Computed values

DFT (PBEsol) run on rock-salt ZrN in Fm-3m, point defect Cl(N) (remark: not checked against measurements) finished: one third of the trace of the isotropic elastic dipole tensor, Tr(P)/3 (positive if the defect expands the lattice) = 18.0 eV
DFT-LDA run on Pca2₁ Hf0.5Zr0.5O2 with Ga on 12.5% and Nb on 12.5% of the cation sites, unstressed, disorder represented by a single Hf12Zr12Ga4Nb4O64 quasirandom cell finished: tr(ε^S)/3 (static, relative) = 25.6, long-axis (a) static dielectric constant, strain-clamped = 20.9, b-axis static k value at fixed strain = 28.2, static dielectric constant parallel to the polarization axis c at constant strain = 27.7
rev-vdW-DF2//r2SCAN+rVV10 run on fluorinated α-Al2O3(0001), θ(F) = 15.3 nm⁻², reaction Al(acac)* + F* + Sn(acac)2(g) → Al(acac)2* + SnF(acac)(g) at a top Al atom (originally bonded to 3 O and 3 F), cell area 1.37 nm² (remark: not checked against measurements; a state may be metastable) finished: energy of reaction for ligand uptake = -0.50 eV
HSE06//r2SCAN+rVV10 run on wurtzite ZnO(0001) hydroxylated with 5.6 bridging OH per nm², after substitution of 5.5 OH per nm² by Cl, removal of one surface atom as ZnCl2(g), cell area 1.08 nm² (remark: not checked against measurements; an upper bound; the polar slab has an unscreened field) finished: lowest removal energy found among the sites, with any ligands supplied by the surface = 2.86 eV
transition-state theory on rev-vdW-DF2//r2SCAN+rVV10 run on clean ruthenium (0001) surface, reaction SiMe2(C2H4CF3)(NMe2) → C7H15F3NSi* + H* (by C-H scission; SiMe2(C2H4CF3)(NMe2) = (dimethylamino)dimethyl(3,3,3-trifluoropropyl)silane), 1.01 nm² surface unit cell, gas-phase pressure of 10 Pa (remark: this method missed its lab check on sticking probabilities; assumes that the H is carried off; crowded by its periodic images) finished: lg(r_net / s⁻¹) per site, competing pathways excluded, T = 150 °C = 4.3, lg(r_net / s⁻¹) per site, competing pathways excluded, T = 250 °C = 4.2, lg(r_net / s⁻¹) per site, competing pathways excluded, T = 350 °C = 4.0, lg(r_net / s⁻¹) per site, competing pathways excluded, T = 450 °C = 3.4
PBEsol on r2SCAN geometries run on amorphous Al2O3 capacitor with Mo(110) electrodes and 6.2 excess O atoms per nm², interstitial O (3.5 Å into the amorphous Al2O3 from the electrode's outer plane; nearest its centre are O at 0.0 Å, Al at 1.7 Å and Al at 1.8 Å) in a stack (remark: atoms' shifts narrowly missed their lab check; one small model of the interface; the stack has a lower, rebuilt form; includes a wider rearrangement of the stack) finished: initial-state shift in the 2p binding energy of one aluminum atom caused by the defect centered 1.7 Å away = -0.25 eV, initial-state shift in the 2p binding energy of one aluminum atom caused by the defect centered 1.8 Å away = -0.35 eV, initial-state shift in the 2p binding energy of one aluminum atom caused by the defect centered 1.9 Å away = -0.36 eV, defect-induced ΔE_B(O 1s) (initial state, one atom 2.6 Å from the defect center, 3rd highest of 3 distinct values there) = -0.43 eV, initial-state O 1s core-electron binding energy shift (ΔCEBE) induced by the defect on one atom lying 2.6 Å from its centre, the 2nd of 3 classes at that radius from highest to lowest value = 0.04 eV, defect-induced O 1s BE shift without final-state effects (one atom 2.6 Å from the defect center, maximum signed value of the 3 site types there) = 0.35 eV
RPBE at r2SCAN's lattice run on beta-Si3N4 in P63/m, N on Si's site, charge -1, C1 symmetry (remark: the defect has a further local mode, which wasn't calculated) finished: average N–N bond length over 2 bonds to the defect N = 1.368 Å
rev-vdW-DF2 run on Co(0001): N2* → 2 N* (remark: this method missed its lab check) finished: E_TS − E_IS, with the adsorbed reactant as initial state = 1.62 eV, transition-state energy relative to the gas-phase reactant = 1.05 eV
HSE06 hybrid DFT run on La-substituted wurtzite AlN (4.17% cation-site substitution), unstressed, disorder represented by a single Al46La2N48 quasirandom cell (remark: the same calculation in r2SCAN+rVV10 missed its lab check) finished: optical dielectric constant normal to the c-axis = 4.34, ε_zz^∞ (z ∥ c) = 4.50
RPBE ΔSCF on r2SCAN+rVV10 geometries run on O-covered Ir(111) (0.25 ML, fcc sites, 2×2), surface Ir atom (bonded to O and 9 Ir, and to Mg of the adsorbate; 1.3 Å below the adsorbate-free surface's top heavy atom) beside intact adsorbed MgCp2, coverage 0.98 × 10¹⁴ cm⁻² (remark: its lab check passed, but had no case like this; partly dissociated, with a bond stretched by over 18%) finished: iridium 4f7/2 electron binding energy below the Fermi level after calibration against a single experimental peak = 60.63 eV, Ir 4f7/2 binding energy shift relative to the substrate peak = -0.18 eV
HSE06 hybrid DFT run on α-GaN, point defect B(i), in the q = +3 charge state (remark: from a small supercell, whose images affect the defect strongly) finished: smallest eigenvalue of the on-site force-constant matrix of B = 16.9 eV/Å², on-site force constant of B along the intermediate principal axis = 34.3 eV/Å², on-site force constant of B along the stiffest direction = 34.3 eV/Å²
DFT (PBEsol) run on zinc-blende AlP finished: a = 5.471 Å; vs measured: a = 5.46 Å (cubic)